Simulation summary

anisotropic Eliashberg theory in PBEsol gives TiWC2 (R-3m, no. 166) a Tc (aniso. Eliashberg) of 8.7 K.

anisotropic Eliashberg theory in PBEsol gives Ti4SiN3 (P6_3/mmc, no. 194) a Tc (aniso. Eliashberg) of 4.0 K.

anisotropic Eliashberg theory in PBEsol predicts that Co3BeSi4 (C2/m, no. 12) has a Tc (aniso. Eliashberg) of 1.4 K.

anisotropic Eliashberg theory in PBEsol predicts that AgSbTe3 (R3m, no. 160) has a Tc (aniso. Eliashberg) of 3.4 K.

anisotropic Eliashberg theory in PBEsol gives Zr2Nb4In (I4/mmm, no. 139) a Tc (aniso. Eliashberg) of 10.2 K.

anisotropic Eliashberg theory in PBEsol predicts that Na5C4S2 (Cmcm) has a Tc (aniso. Eliashberg) of 3.4 K.